Calculated properties

orthorhombic Cu₂Rb₂STe (Amm2, orthorhombic), uniaxially strained by +3% along [010], zero transverse strain; hybrid DFT (HSE06); calculated band gap 2.54 eV